Simulation summary

compound  system  functional  remark  result
amorphous In-Zn oxide (In:Zn = 1:5)  O atom (bonded to 4 Zn; 2.57 Å from the defect) at an O vacancy holding one H (charge +1; as H on metal; the missing O was bonded to 2 In and 2 Zn; nearest metals Zn at 2.0 Å, Zn at 2.0 Å, In at 2.2 Å, In at 2.9 Å and Zn at 3.2 Å)  HSE06 on r2SCAN geometries  such values missed their lab check; a learned potential made the glass  quadrupole coupling C_Q of ¹⁷O 1.87 MHz
OH⁻-mediated In–N bond scission in the InN model cluster In(OH)2(H2O)-NH2 in water  3 further explicit waters, etchant at 1 mol/L, hydrolysis  ωB97M-V/SMD//B3LYP-D4  this method missed its lab check; includes the metal's uptake of water; the metal may hold too few waters  Gibbs energy of the product complex relative to the separated reactants (25 °C) -1.3 kJ/mol